First-principles data

compound	space group	system	theory	near-Fermi-level density of states (DOS, window half-width ≈ 0.4 eV) [states/eV per atom]
intermetallic Mo₆PtNi	P4/mmm, #123	neutral nickel vacancy, 32-atom cell	r2SCAN meta-GGA	0.867
intermetallic Sr₂YAg₂	P4/mbm, #127	-	optPBE-vdW	0.930